1. hafnon (HfSiO4), lanthanum-phosphorus pair (La_{Hf}–P_{Si}), charge 0, atom: P with 4 O at 1.53 to 1.55 Å, part of the defect: r2SCAN meta-GGA Bader charge of P (ground state) 3.76 e
2. Si, ruthenium in an interstitial position (Ru_{i}), neutral, 2 unpaired electrons: HSE06 hybrid DFT (remark: from a small supercell, whose images affect the defect strongly) on-site force constant of Ru (in any direction) 7.0 eV/Å²
3. bare (010) β-Ga2O3, C atom (in C2H5; bonded to 3 H and C) of reacted GaEt3 (split into C4H10Ga (on O) and C2H5 (on Ga)), coverage 0.73 per nm²: r2SCAN ΔSCF on r2SCAN+rVV10 geometries (remark: its lab check passed, but had no case like this; the surface is metastable, as it has a lower form; other products may be lower) core-level C 1s binding energy (from the vacuum level of the adsorbate-free surface, calibrated to one measured line) 290.51 eV
4. amorphous Ga-Zn mixed oxide with a molar Ga-to-Zn ratio of 5:1, Ga atom (bonded to 4 O at 1.82 to 1.88 Å) (the lower in coupling of 2 such), defect-free, quenched sample 5: r2SCAN meta-GGA (remark: such values missed their lab check; a learned potential made the glass) quadrupole coupling C_Q of ⁷¹Ga -8.9 MHz, field-gradient asymmetry η 0.62